Task: estimate the MS1 result for LaHfSbO6 (P312, no. 149) ((11-20)-plane biaxial strain: -0.5%).
Answer: calculated minimum direct band gap 3.963 eV

Q: What does HSE06+D3(BJ) give for PtS2Cl6 (P-1, no. 2) (external pressure of 2 GPa)?
A: The calculated minimum direct band gap is 3.065 eV.